When an ordered monolayer of the carboxylic acid C8H8O2 (R-COOH → RCOO* + H*, R = benzyl, H* on a surface anion) on pristine (10-10) face of AlN is calculated with BEEF-vdW on rev-vdW-DF2 geometries (remark: this kind of calculation missed its lab check), the grafting density σ with minimum energy per molecule (σ = 2.59, 3.24 or 4.32) is 3.24 molecules/nm². When an ordered monolayer of the amine C6H7N (R-NH2 → RNH2*, R = phenyl) on pristine (0001) facet of Re is calculated with BEEF-vdW on rev-vdW-DF2 geometries (remark: this kind of calculation missed its lab check; at one density or more, not every molecule is bonded to the surface; at one density or more, a ring has leant over, and binds through its carbons), the grafting density σ with minimum energy per molecule (σ = 3.81, 4.36 or 5.08) is 4.36 molecules/nm². We ran optB88-vdW on rev-vdW-DF2 geometries on an ordered monolayer of the alcohol C10H5F17O (R-OH → RO* + H*, R = 1H,1H,2H,2H-perfluorodecyl, H* on a surface anion) on bare tetragonal SrTiO3(001), SrO-ended (remark: this kind of calculation missed its lab check) and found that its grafting density σ with minimum energy per molecule (σ = 1.65, 2.2 or 3.3) is 1.65 molecules/nm². When an ordered monolayer of the alkyne C20H38 (R-C≡CH → RCC* + ½ H2, R = octadecyl) on bare TiN(100) is calculated with rev-vdW-DF2 (remark: this kind of calculation missed its lab check), the grafting density σ with minimum energy per molecule (σ = 3.2, 3.74 or 4.48) is 3.20 molecules/nm².